r2SCAN+rVV10 shifted to the HSE06 gap run on Ba2P2S6 in P21/c finished: direct absorption edge (α = 1 μm⁻¹) = 4.42 eV, computed blueshift of the absorption onset from the bandgap = 0.12 eV, direct absorption edge (α = 10 μm⁻¹) = 4.53 eV, direct contribution to the absorption coefficient at 589 nm = 0.00 per μm, η_max of an ideal 0.5 μm thick solar cell (direct transitions only) = 0.0 %
r2SCAN+rVV10 run on SrI2 in Pnma finished: closest Sr–I contact distance = 3.30 angstrom
r2SCAN meta-GGA run on La4YAu5 in P4/mmm finished: resistivity × MFP, worst axis = 21.4 ×10⁻¹⁶ Ω m²
r2SCAN meta-GGA run on PuRhBaO6 in P-31c finished: E above hull = 99 meV per atom, cohesive energy = 5.32 eV/atom, density = 6.74 g/cm³, formation energy with SOC = -2.304 eV/atom
HSE06 hybrid DFT run on C20H5F5 in P-1 finished: computed energy gap = 2.54 eV
r2SCAN meta-GGA run on Zn6TiSc in P-6m2 finished: average Bader charge of Sc = 1.45 e, average Bader charge of Ti = 1.25 e, average Bader charge of Zn = -0.45 e
r2SCAN meta-GGA run on Ga3PdCa in I4mm finished: average QTAIM atomic volume of Ca = 14.3 Å3, average QTAIM atomic volume of Pd = 24.0 Å3, average QTAIM atomic volume of Ga = 19.3 Å3
r2SCAN meta-GGA run on Cr2N in P21/c finished: magnitude of the N quadrupole coupling constant = 0.457 MHz, highest zero-field quadrupole resonance frequency of the N nuclei = 0.427 MHz
r2SCAN meta-GGA run on Pd7CaSb2 in I4/mmm finished: reflectance at 450 nm = 54 %, reflectance at 550 nm = 53 %, reflectance at 633 nm = 57 %, reflectance at 650 nm = 57 %
r2SCAN meta-GGA run on ordered NaIn0.5Ga0.5F3 in R3 finished: average Bader charge of Na = 0.90 e, average Bader charge of In = 0.94 e, average Bader charge of Ga = 2.18 e, average Bader charge of F = -0.82 e
r2SCAN meta-GGA run on Ni3Cu in Pmmm finished: NN Ni–Ni separation = 2.44 angstrom, NN Cu–Cu separation = 2.48 angstrom
r2SCAN+rVV10 run on FeTm6Sb2 in P-62m (remark: 4f levels left out) finished: computed energy gap = 0.00 eV